Simulation summary

Crystal & Symmetry & Case & Method & Remark & Maximum site-projected spin moment [μB] \\
\hline
silver copper chromium oxide (Ag8Cu3Cr2O10) & Cm, no. 8 & - & r2SCAN & - & 3.290 \\
spinel zinc manganite & - & - & LDA & not the ground state & 3.353 \\
Zr2VWSe8 & - & sheet, +1.2% biaxial strain in its plane & PBEsol & not the ground state; doubtful & 1.238 \\
Ca2Ni5Ga6Al6 intermetallic & R-3m, no. 166 & - & PBE & - & 0.000 \\